First-principles data

In the lab, AuIn (phase not stated) shows a formation enthalpy of -10.8 kcal/mol (298.15 K). We ran LDA on hexagonal AuIn in P6_3/mmc and found that its formation enthalpy is -0.27 eV/atom.
When rhombohedral Ga2LuAlS6 in R3 is calculated with r²SCAN+SOC, the formation enthalpy is -1.18 eV/atom.
When cubic Rb2ZnF6 in Fm-3m is calculated with MS-PBEl, the formation enthalpy is -1.90 eV/atom.
We ran PBEsol on NaLiH2S2 in C2 and found that its formation enthalpy is -0.75 eV/atom.
When orthorhombic MgCd3Te2S2 in Fmm2 is calculated with HSE06, the formation enthalpy is -0.80 eV/atom.
We ran HSE06 on hexagonal YNiAs in P6_3/mmc and found that its formation enthalpy is -1.25 eV/atom.
We ran SevenNet-0 (machine-learned potential) on trigonal CsNaMoCl6 in P312 (remark: doubtful: it relaxed to a cell whose proportions differ from the given one's by over 8%) and found that its formation enthalpy is -1.46 eV/atom.
We ran SevenNet-0 (machine-learned potential) on tetragonal SrAg2GaSn in I4mm and found that its formation enthalpy is -0.37 eV/atom.
When rhombohedral Cs2MgC2O6 in R-3m is calculated with AM05 (remark: doubtful: it includes the strain energy of another functional's geometry), the formation enthalpy is -1.92 eV/atom.
When orthorhombic Zr3NbCN3 in Amm2 is calculated with r²SCAN+SOC, the formation enthalpy is -1.57 eV/atom.
We ran r2SCAN on CuZnIn2 in P63/mmc and found that its formation enthalpy is 0.08 eV/atom.
We ran PET-OMat-S (machine-learned potential) on orthorhombic BaSc2Zn2 in Cmmm and found that its formation enthalpy is -0.08 eV/atom.
When monoclinic PtS2Cl2 in C2/m is calculated with vdW-DF-cx, the formation enthalpy is -0.62 eV/atom.
When orthorhombic MgPSe in Pmn2_1 is calculated with HSE06 (remark: doubtful: it includes the strain energy of another functional's geometry), the formation enthalpy is -0.46 eV/atom.
When triclinic B5P2AsBiSb in P1 is calculated with optB86b-vdW, the formation enthalpy is 0.13 eV/atom.
We ran HSE06 on hexagonal NbRuSi in P-6m2 and found that its formation enthalpy is -0.68 eV/atom.
Experimentally, B6P (R-3m) has a formation enthalpy of -129.7 kJ/mol (298 K, from white phosphorus; uncertainty up to 25 kcal/mol; assumed Debye temperature used, vapour equilibrium). When B6P in R-3m is calculated with PBEsol, the formation enthalpy is -0.29 eV/atom.
When trigonal Ga6AsSb5 in P3m1 is calculated with PET-OMAD-S (machine-learned potential), the formation enthalpy is -0.14 eV/atom.
We ran SevenNet-0+D3(BJ) (machine-learned potential) on tetragonal Ga4PAs2Sb in I-4 and found that its formation enthalpy is -0.26 eV/atom.
When tetragonal ZrNbCN in P4/mmm is calculated with RPA@r²SCAN, the formation enthalpy is -1.20 eV/atom.
We ran PET-OMat-S (machine-learned potential) on In2Ga2PAs3 in P3m1 and found that its formation enthalpy is -0.24 eV/atom.
We ran BEEF-vdW on rhombohedral CuHfAs2 in R-3m and found that its formation enthalpy is -0.23 eV/atom.
When trigonal ScAl5N6 in P3m1 is calculated with LAK (remark: doubtful: it includes the strain energy of another functional's geometry), the formation enthalpy is -1.58 eV/atom.
We ran SCAN on TaRuCu2 in I4/mmm and found that its formation enthalpy is -0.12 eV/atom.